Computed values

| Crystal | Symmetry | Method | Formation energy [eV per atom] |
|---|---|---|---|
| BaCaGa | P4/nmm | DFT-HSE06 | -0.3 |